## Ba2SrPt (Pnna), (011) surface, ending in half a plane of Sr over Ba
r²SCAN results
tensile surface stress averaged over directions: 0.1 N/m

## C14 YMg2 (P63/mmc), (10-10) surface, ending in half a plane of Mg over 2 Mg and Y2Mg
r²SCAN results
tensile surface stress averaged over directions: 0.5 N/m